Crystal  System  Functional  Remark  Result
the reaction CH3OH* → CH3* + OH* on Mo(111)  -  rev-vdW-DF2  not checked against measurements  energy change of the surface reaction, each species adsorbed on its own -1.52 eV
reaction RuCp2* + O* → Ru(cyclo[CCHCHCHCH])(Cp)* + OH* on Ru(10-15)  -  optB88-vdW//rev-vdW-DF2  this method puts whole depositions too far uphill  energy change of the surface reaction, each species adsorbed on its own -0.73 eV
amorphous SiO2 with 4.1 OH/nm²  reaction O-H* + ZrCp(NMe2)3 → O-Zr(NMe2)3* + CpH (ZrCp(NMe2)3 = (cyclopentadienyl)tris(dimethylamido)zirconium), in-plane cell area 1.45 nm²  rev-vdW-DF2//r2SCAN+rVV10  not checked against measurements; includes a surface proton's move; one patch of a glass that a learned potential made; the slab has a lower form  energy change of reaction from isolated reactants to adsorbed products -0.94 eV; reaction energy including product desorption, relative to the separated reactants -0.63 eV; reaction energy for desorption of the gaseous product 0.30 eV